Ba3Si4S (space group I4/mcm) was studied in HSE06 with spin-orbit coupling, where its calculated band-gap energy equals 1.18 eV. GaAlSe3 (space group Cmc21) was studied in G0W0 with spin-orbit coupling, where its calculated band-gap energy equals 3.02 eV. Within r2SCAN, a (11-28)-oriented surface of HfMoC2 (space group P63/mmc) is found to have a workfunction of 3.69 eV. YSbO3 (space group R-3) was studied in r2SCAN+U, where its volume equals 19.0 Å³/atom. La3Pd3Pb2 (space group P63/mcm) was studied in PBEsol, where its volume equals 25.5 Å³/atom. Within r2SCAN+rVV10, without spin-orbit coupling, over all directions, La3CuSnSe7 (space group P63) is found to have an effective mass of electrons of 0.78 m_0. Within r2SCAN+D4, Sc3Ta2S10 (space group P-1) is found to have a calculated lowest direct bandgap of 1.49 eV. Within r2SCAN, NaBi7Cu7TcO8Se8 (space group Pm) is found to have a mass per unit volume of 8.12 g/cm³, an E_hull (compound itself excluded from the hull) of 57 meV atom⁻¹, a cohesive energy (E_coh) of 3.66 eV/atom and a total DOS at the Fermi energy of 0.11 per eV per atom.